Benchmark for SrTb2Se4 (Pnma)

### Density
| source | value | notes |
|---|---|---|
| hybrid DFT (HSE06) | 6.1 g/cm³ | calculated |
| r2SCAN+rVV10 | 6.2 g/cm³ | calculated |
| DFT (r2SCAN) | 6.1 g/cm³ | calculated |
| expt. | 6.14 g/cm³ | CaFe2O4 type, X-ray density |